* near-interface Si_Al plus H in an a-Al2O3/a-InGaZnO4 stack, depth in a-Al2O3 = 0.9 Å, relative to interface 1: HSE (remark: one site in one model; shallow levels aren't counted; the passivant doesn't stay bonded at the defect) stable charge state q for any EF in the a-InGaZnO4 gap 2 e